First-principles data

Q: What does SOGGA give for RbLiPtF6 (space group P312) (remark: without LO-TO splitting)?
A: The highest Γ-point phonon frequency is 588 cm^-1.

Task: estimate the MACE-MPA-0 (machine-learned potential) result for Ti3Ir2Ga3 (space group P-62m) (constrained to the Ti3Co2Ga3 lattice) (remark: without LO-TO splitting).
Answer: highest Γ-point phonon frequency 340 cm^-1

Q: What does MACE-MPA-0 (machine-learned potential) give for Pd7Cd (space group Fm-3m) (remark: without LO-TO splitting)?
A: The highest Γ-point phonon frequency is 202 cm^-1.

Task: estimate the PBEsol result for HfTi3Sn2C6 (space group P3m1) (remark: without LO-TO splitting).
Answer: highest Γ-point phonon frequency 736 cm^-1

Task: estimate the PBEsol result for ScPt2Ag (space group P4/mmm) (remark: without LO-TO splitting).
Answer: highest Γ-point phonon frequency 254 cm^-1

Task: estimate the PET-OMat-S (machine-learned potential) result for BaEu4Mg (space group P4/mmm) (remark: without LO-TO splitting).
Answer: highest Γ-point phonon frequency 172 cm^-1

Task: estimate the PBEsol result for BaSr3Mg2As4 (space group Cm) (on the lattice of BaSr3Mg2P4) (remark: without LO-TO splitting).
Answer: highest Γ-point phonon frequency 299 cm^-1

Task: estimate the PBEsol result for Ba4MgZn3Ge4 (space group I-42m) (remark: without LO-TO splitting).
Answer: highest Γ-point phonon frequency 264 cm^-1

Task: estimate the PBEsol result for NbCoIrSi2 (space group I-4m2) (remark: without LO-TO splitting).
Answer: highest Γ-point phonon frequency 585 cm^-1

Q: What does PBEsol give for Mn2PtGe (space group P4/mmm) (uniaxial [100] strain of -3.6%, laterally clamped) (remark: without LO-TO splitting)?
A: The highest Γ-point phonon frequency is 293 cm^-1.

Task: estimate the PET-OMat-S (machine-learned potential) result for Ta5Pt (space group Cmmm) (remark: without LO-TO splitting).
Answer: highest Γ-point phonon frequency 174 cm^-1

Q: What does PBEsol give for ordered InAs0.4Sb0.6 (space group R3m) (remark: without LO-TO splitting)?
A: The highest Γ-point phonon frequency is 206 cm^-1.

Q: What does PBEsol give for NbMoSi4C6 (space group P3m1) (remark: without LO-TO splitting)?
A: The highest Γ-point phonon frequency is 781 cm^-1.

Q: What does r2SCAN give for kesterite-type Cu2ZnGeTe4 (uniaxial [100] strain of +1%) (remark: without LO-TO splitting)?
A: The highest Γ-point phonon frequency is 213 cm^-1.

Q: What does r2SCAN give for BeZn4S3Te2 (space group R3m) (remark: without LO-TO splitting)?
A: The highest Γ-point phonon frequency is 509 cm^-1.

Q: What does MEAM (force field) give for V4Ni (space group C2/m) (-1.5% biaxial strain in the (001) plane) (remark: without LO-TO splitting)?
A: The highest Γ-point phonon frequency is 333 cm^-1.

Q: What does PBEsol give for Ba5AsP7 (space group Cm) (remark: without LO-TO splitting)?
A: The highest Γ-point phonon frequency is 422 cm^-1.

Q: What does r2SCAN give for AgIn3P2Te2 (space group P-4m2) (remark: without LO-TO splitting)?
A: The highest Γ-point phonon frequency is 306 cm^-1.

Task: estimate the PBEsol result for FrGaO2 (space group I-42d) (-2.4% equibiaxial strain in (001)) (remark: without LO-TO splitting).
Answer: highest Γ-point phonon frequency 801 cm^-1

Q: What does r2SCAN give for Al4S4TeSe (space group Imm2) (remark: without LO-TO splitting)?
A: The highest Γ-point phonon frequency is 494 cm^-1.

Task: estimate the vdW-DF3-opt1 result for KHI2 (space group I4/mcm) (remark: without LO-TO splitting).
Answer: highest Γ-point phonon frequency 846 cm^-1

Q: What does PET-OMat-S (machine-learned potential) give for Ti4Ru3Al (space group Pmmm) (remark: without LO-TO splitting)?
A: The highest Γ-point phonon frequency is 402 cm^-1.

Task: estimate the PBEsol result for ordered Mg0.5Zn0.5S (space group Pmmn) (remark: without LO-TO splitting).
Answer: highest Γ-point phonon frequency 319 cm^-1

Q: What does PET-OMAD-S (machine-learned potential) give for LaAgCdSb2 (space group P3m1) (remark: without LO-TO splitting)?
A: The highest Γ-point phonon frequency is 149 cm^-1.